First-principles data

When the (011) surface of Mn3Se4 (P-1) (ending in Se over Mn) is calculated with r2SCAN, the outer atoms move out from slab middle (Se) is 0.02 Å.
When the (10-10) face of C14 NbFe2 (terminated by Nb2Fe over 2 Fe) is calculated with r2SCAN, the outer atoms move out from slab middle (Nb) is -0.19 Å and the outer atoms move out from slab middle (Fe) is 0.08 Å.